Simulation summary

- the aqueous cleavage of the Si-F bond of Si(OH)3-F by OH⁻, 2 further explicit waters, etchant at 1 mol/L, associative path: r2SCAN-D4/SMD//B3LYP-D4 (remark: this method missed its lab check) Gibbs energy barrier at 25 °C (largest rise from the reactants or any minimum reached first) 45.3 kJ/mol, log10 of the Eyring rate per bond in s⁻¹ (25 °C, 1 mol/L of etchant) 4.9